DFT results

Task: estimate the r2SCAN meta-GGA result for luzonite-type Ga$_{0.75}$Al$_{0.25}$As (at 6 GPa).
Answer: lattice parameter a 5.540 Å, mass per unit volume 5.234 g/cm³, average nearest-neighbor distance 2.398 Å, smallest first-neighbour distance of gallium 2.399 Å, d$_{max}$ from Ga to its first coordination shell 2.399 Å and change in cell volume -6.751 %

Task: estimate the DFT (PBE) result for GeHf$_{2}$O$_{6}$ in C222, orthorhombic (-2% biaxial strain in the (100) plane).
Answer: lattice parameter a 6.241 Å, b 9.987 Å, lattice constant c 6.439 Å, mass per unit volume 4.350 g/cm³ and lattice strain perpendicular to the (100) planes 2.742 %

Q: What does DFT (PBE) give for In$_{3}$CuSn in Cm, monoclinic?
A: The lattice parameter a is 5.911 Å, the b is 3.444 Å, the lattice constant c is 12.04 Å, the mass per unit volume is 7.228 g/cm³, the average nearest-neighbor distance is 2.974 Å and the β (conventional cell) is 99.11 °.

Task: estimate the PBE+D3(BJ) result for HgBi$_{2}$TiO$_{6}$ in P4mm, tetragonal (at 2 GPa).
Answer: lattice parameter a 5.306 Å, lattice constant c 5.275 Å, mass per unit volume 8.525 g/cm³, average nearest-neighbor distance 2.001 Å, smallest first-neighbour distance of oxygen 1.781 Å and d$_{max}$ from O to its first coordination shell 2.056 Å

Q: What does DFT (PBE) give for ordered Sr$_{0.5}$Ba$_{0.5}$ZrO$_{3}$ in P4/mmm, tetragonal?
A: The lattice parameter a is 5.949 Å, the lattice constant c is 4.204 Å, the mass per unit volume is 5.619 g/cm³ and the average nearest-neighbor distance is 2.275 Å.

Task: estimate the DFT (PBE) result for ordered Sc$_{0.25}$Ga$_{0.25}$Al$_{0.5}$N in Pm, monoclinic (+1.6% biaxial strain in the (001) plane).
Answer: lattice parameter a 5.284 Å, b 3.296 Å, lattice constant c 5.565 Å, mass per unit volume 3.850 g/cm³, average nearest-neighbor distance 1.941 Å and smallest first-neighbour distance of scandium 2.042 Å

Q: What does DFT (PBEsol) give for ordered InP$_{0.25}$As$_{0.25}$Sb$_{0.5}$ in R3m, rhombohedral?
A: The lattice parameter a is 4.424 Å, the lattice constant c is 43.39 Å, the mass per unit volume is 5.479 g/cm³, the average nearest-neighbor distance is 2.671 Å, the smallest first-neighbour distance of phosphorus is 2.544 Å and the d$_{max}$ from P to its first coordination shell is 2.647 Å.

Task: estimate the DFT (PBEsol) result for ordered InP$_{0.5}$As$_{0.5}$ in P$\bar{4}$m2, tetragonal (-2% uniaxial strain along [001]).
Answer: lattice parameter a 4.260 Å, lattice constant c 5.858 Å, mass per unit volume 5.242 g/cm³, average nearest-neighbor distance 2.571 Å, smallest first-neighbour distance of phosphorus 2.556 Å and d$_{max}$ from P to its first coordination shell 2.556 Å

Task: estimate the DFT (PBEsol) result for FeNi2Ge in P4/mmm (+2% biaxial strain in the (001) plane) (remark: not the ground state).
Answer: lattice parameter a 3.601 Å, lattice constant c 3.517 Å, mass per unit volume 8.951 g/cm³, average nearest-neighbor distance 2.517 Å, smallest first-neighbour distance of nickel 2.517 Å and d$_{max}$ from Ni to its first coordination shell 2.546 Å

Q: What does DFT (PBE) give for RuCoPtSi$_{6}$ in Imm2, orthorhombic (+0.75% biaxial strain in the (100) plane)?
A: The lattice parameter a is 3.832 Å, the b is 6.228 Å, the lattice constant c is 11.04 Å, the mass per unit volume is 6.600 g/cm³, the average nearest-neighbor distance is 2.352 Å and the smallest first-neighbour distance of cobalt is 2.306 Å.

Q: What does r2SCAN meta-GGA give for GaSnN$_{2}$ in R$\bar{3}$m, rhombohedral (at 7.5 GPa)?
A: The lattice parameter a is 3.173 Å, the lattice constant c is 15.69 Å, the mass per unit volume is 7.886 g/cm³, the average nearest-neighbor distance is 2.212 Å and the Ga-site bond length averaged over the 6 nearest neighbours is 2.171 Å.

Task: estimate the DFT (PBEsol) result for DyFeCo$_{4}$ in P$\bar{6}$m2, hexagonal (-0.5% biaxial strain in the (0001) plane).
Answer: lattice parameter a 4.798 Å, lattice constant c 3.930 Å, mass per unit volume 9.623 g/cm³, average nearest-neighbor distance 2.455 Å, smallest first-neighbour distance of cobalt 2.383 Å and d$_{max}$ from Co to its first coordination shell 2.415 Å